Simulation summary

formula, space group, method, result
CsKZn2SbP, C2/m, r²SCAN, average distance from Sb to its 3 nearest neighbors 2.609 Å; average distance from P to its 3 nearest neighbors 2.375 Å
HfBi2Sb, Cmc21, r²SCAN, average distance from Sb to its 3 nearest neighbors 3.046 Å
Bi1 Cs4 O5 Sb1, Cm, HSE, average distance from Sb to its 3 nearest neighbors 1.942 Å; average distance from Bi to its 3 nearest neighbors 2.054 Å